Task: estimate the PBEsol result for rock-salt barium sulfide.
Answer: mean electron effective mass 0.42 m_e

Q: What does r2SCAN+D3(BJ) give for a two-dimensional structure of ordered MoS₁.₅Se₀.₅ (space group Pm) (2 layers thick)?
A: The mean electron effective mass is 0.47 m_e.